Within PET-MAD-S 1.6 (machine-learned potential), CaPd2Sn [R-3m] is found to have a lowest optical phonon at the zone centre (negative if imaginary) of 64.86 cm⁻¹.